DFT results

a near-interface V_O plus N for Al$_2$O$_3$ on As-terminated In$_{0.5}$Ga$_{0.5}$As(001) (1.0 Å deep in a-Al$_2$O$_3$ from interface 1 (top As-terminated (001) surface of In$_{0.5}$Ga$_{0.5}$As)) was studied in HSE06 hybrid DFT (remark: one site in one model; one charge is only metastable; this method missed its lab check), where its trap energy E$_T$ − E$_V$ for the +1/-1 transition, with respect to the In$_{0.5}$Ga$_{0.5}$As valence band equals -0.27 eV and its trap energy E$_T$ − E$_V$ for the 0/-1 transition, with respect to the In$_{0.5}$Ga$_{0.5}$As valence band equals -0.59 eV.